Computed values

1. CuAgGeS3 [P1]: r2SCAN mean Ag–neighbor distance (4 nearest neighbors) 2.538 angstrom
2. LaCuIn [P31m], Mg substituting for In, 1 in 9: r2SCAN+SOC (remark: doubtful: it includes the strain energy of another functional's geometry) substitution energy 0.79 eV
3. V4Rh [C2/m]: r2SCAN near-Fermi-level density of states (DOS, window half-width ≈ 0.2 eV) 0.784 states/eV per atom
4. BaSr3S4 [Cmmm]: HSE06 computed widest gap in the density of states around EF 3.314 eV, computed HOMO-LUMO energy gap ΔEHL 3.314 eV